Calculated properties

* ZnGeC in P1: DFT-r2SCAN (remark: the magnetic order is undecided) magnetic moment 0.0 μB per atom
* CaNi4P2 in P4_2/mnm: DFT-r2SCAN magnetic moment 0.0 μB per atom
* Ni3Mo2N4 in C2/m: DFT-r2SCAN magnetic moment 0.0 μB per atom
* Zr2AsF2 in P-3m1: r²SCAN+rVV10 magnetic moment 0.0 μB per atom